First-principles data

When C on Si's site with added H near the interface of nitrided SiO2 on 4H-SiC(11-20) (distance 6.8 Å from interface 1 into 4H-SiC) is calculated with hybrid DFT (HSE06) (remark: one site in one model; the passivant doesn't stay bonded at the defect; not checked against measurements), the H binding energy at fixed charge state q = 0 (free-atom reference, positive = bound) is 1.50 eV, the BE vs. free H atom (E_F at 4H-SiC VB edge, positive = bound) is 2.99 eV and the H binding energy E_b (free-atom reference, positive if bound, E_F at 4H-SiC midgap) is 1.50 eV.